As dangling bond backed by two Ga and one As, near the Al₂O₃/As-terminated GaAs(001) interface, 1.6 Å into the GaAs from interface 2, the lower As-terminated (001) face of GaAs against Al2O3, total charge 0, reaction: As-H + H′2 → As-H′ + HH′ by r²SCAN (remark: one path at one site in one model; an end point may not be fully relaxed; the path dips below its end; not checked against measurements) -> reaction energy (final less initial state) 0.00 eV
hydroxylated α-Al2O3(0001), with 15.3 bridging OH per nm², reaction O-Al(OiPr)2* + H2O → O-Al(OH)(OiPr)* + iPrOH (co-reactant's ligand exchange; following O-H* + Al(OiPr)3 → O-Al(OiPr)2* + iPrOH; the grafted Al is bonded to one O and two OH of the surface), 1.37 nm² cell by transition-state theory on HSE06-D3(BJ)//r2SCAN+rVV10 (remark: r2SCAN+rVV10 missed its lab check on barriers; the products lie above the transition state) -> log10 of the rate constant of crossing the barrier in s⁻¹ (from the adsorbed state, 300 °C) 10.0, log10 of the rate constant of crossing the barrier in s⁻¹ (from the adsorbed state, 400 °C) 10.4
GaP, S incorporated on the P sublattice paired with a vacancy on the P sublattice, in the energetically most favorable arrangement on its migration route by HSE06 (remark: a rival form or path lies close; not checked against measurements) -> relaxation volume (charge -2, Fermi level at the valence band top) -4.5 Å³, relaxation volume (charge -2, Fermi level at the conduction band bottom) 2.0 Å³
hexagonal CSi in P6₃mc, scandium on the silicon sublattice at the Si core of a basal 90° Shockley partial, 4H polytype, Burgers vector 1/3⟨1-100⟩, line along ⟨11-20⟩, glide plane (0001), core structure: glide set, with the single-period reconstruction, one defect per 12.3 Å of line by r²SCAN (remark: this method missed its lab check in Si; the clean core has a lower form, which was corrected for) -> binding energy to the dislocation (positive if they attract, Fermi level at mid-gap, charge 0 at the core and -1 in the bulk) 1.34 eV, binding energy to the dislocation (positive if they attract, charge 0) 2.41 eV, binding energy to the dislocation (positive if they attract, charge -1) 1.26 eV
CuAu-ordered AlAs₂Ga, Ir incorporated on the Ga sublattice, ordered phase of the alloy by r²SCAN (remark: this charge state isn't settled) -> Bader charge of the Ir atom (defect charge 0) -0.22 e, Bader charge of the Ir atom (defect charge -1) -0.24 e
amorphous Ga-Zn mixed oxide with a molar Ga-to-Zn ratio of 2:1, Zn atom (bonded to 4 O; 3.96 Å from the defect) at an O vacancy holding one H (charge -1; as H on metal; the missing O was bonded to 2 Ga and 1 Zn; nearest metals Ga at 1.8 Å, Ga at 1.9 Å, Ga at 3.1 Å, Ga at 3.1 Å and Zn at 3.3 Å) by LAK on r2SCAN geometries (remark: such values missed their lab check; a learned potential made the glass; metals trap two of the electrons) -> quadrupole coupling C_Q of ⁶⁷Zn 11.6 MHz
(110) silicon with a nitrided SiO₂ dielectric, O atom (bonded to 2 Si at 1.62 Å with an angle of 128°; 3.1 Å from the defect's centre; 2.1 Å into the amorphous SiO2 from the interface) at an N dangling bond (backed by two Si) with O in place of the N (charge 0; 0.1 Å into the amorphous SiO2 from the interface) in a stack by HSE06 ΔSCF (remark: atoms' shifts narrowly missed their lab check; one small model of the interface) -> core-level O 1s binding-energy shift (relative to the same atom without the defect) -0.26 eV
HfO2 in Pca21, Si on Hf's site next to Y on Hf's site, charge 0, spin 1/2, about C1 symmetry, nucleus: O with 2 Hf at 1.99 to 2.05 Å and 1 O at 2.19 Å, with the most spin by r2SCAN on HSE06 geometries (remark: a lower, rearranged state exists; the electron may be partly the host's own; in a test radical the isotropic part was over 25% off the all-electron value) -> isotropic ¹⁷O hyperfine coupling a -76.5 MHz, axial ¹⁷O hyperfine coupling b (A∥ = a + 2b) -90.9 MHz